Computed values

| formula | symmetry | theory | result |
|---|---|---|---|
| Cu3Au-type Pt3Sn(211) | - | r²SCAN | E_vac − EF 4.99 eV |
| monoclinic SrY4Si3O13 | P21/m | r²SCAN | depth of the electron polaron state below the conduction band minimum 2.90 eV; self-trapping energy EST for electrons 0.71 eV; depth of the small electron polaron state localised on yttrium 2.90 eV |